Simulation summary

formula  space group  case  functional  remark  result
MgZn2O3  P3m1, trigonal  -1.2% uniaxial strain along [11-20]  GGA-PBEsol  without LO-TO splitting  highest optical phonon frequency at Γ 612 cm^-1
MnFe8Pd2Ni  Pmm2, orthorhombic  +1.2% uniaxial strain along [001]  HISS  -  magnetic moment 2.47 μB/atom